First-principles data

## amorphous InGaZnO4, Ga atom (bonded to 4 O; 2.66 Å from the defect) at interstitial H (charge -1; as a hydroxyl; nearest metals Zn at 2.4 Å, Ga at 2.7 Å, In at 2.8 Å, In at 2.9 Å and Zn at 3.3 Å)
LAK on r2SCAN geometries results
remark: such values missed their lab check; a learned potential made the glass; metals trap two of the electrons, and in HSE06 such forms are almost never as stable as charge +1; includes a lasting rearrangement of the glass
gallium-71 quadrupolar coupling C_Q: 22.1 MHz